According to r2SCAN+rVV10, a C atom (in CH3Cl3MoO; bonded to 3 H and O) of the adsorbed product of the step O-MoCl4* + MeOH → O-MoCl3(OMe)* + HCl (earlier: MoCl5 binds at O-H and loses Cl as HCl) on (101) face of alpha-cristobalite SiO2 carrying 4.9 hydroxyls per square nanometre as single silanols (0.61 nm⁻² coverage) (remark: the product may have lower forms) has a bond length C-H of 1.09 Å, a bond length C-O of 1.40 Å and a height above the adsorbate-free surface's top heavy atom of 2.7 Å.